| Formula | Case | Method | Remark | net Mo growth per cycle at 400 °C [atoms/nm²] | net Si growth per cycle at 400 °C [atoms/nm²] |
|---|---|---|---|---|---|
| thermal ALD of MoSi2 on Si-terminated hexagonal MoSi2(10-11) from Mo(N(CH3)2)4, then SiHCl3, then H2 | doses: 10 Pa for 2 s then 100 Pa for 10 s then 100 Pa for 10 s, with 5 s purges | a mean-field microkinetic model on rev-vdW-DF2 (worse than guessing on published processes) | this model missed its lab check; growth from the precursor alone may be false; the model has no sink for the precursor's carbon, so any that stays limits growth; saturation is unsure, as dense layers rebuild the surface; unlimited, CVD-like growth from an endless supply of gas, off the film's composition, with solid C favoured; the precursor alone deposits more if its residues can form a compound | 4500 | 4.3 |